Calculated properties

formula; space group; theory; result
PaVO4; Cmmm; r2SCAN meta-GGA; "μ_Pa 0.05 Bohr magnetons; μ_V 1.49 Bohr magnetons"
Nb3Ni2Pt3; Immm; r2SCAN meta-GGA; "Bader partial charge averaged over Nb sites 1.24 e; Bader partial charge averaged over Ni sites -0.21 e; Bader partial charge averaged over Pt sites -1.10 e"